Simulation summary

r2SCAN+U gives Ba2MoO4 in Immm a shear modulus of 60 GPa and an E-modulus of 154 GPa.
r²SCAN gives LiLuScTaO6 in Pc a shear modulus of 69 GPa and an E-modulus of 179 GPa.
r²SCAN predicts that Ca₃MnN₃ in #176 has a shear modulus of 50 GPa and an E-modulus of 126 GPa.
r²SCAN predicts that Y₃Fe₄Rh₂Ge₂Si₄ in #139 has a shear modulus of 72 GPa and an E-modulus of 182 GPa.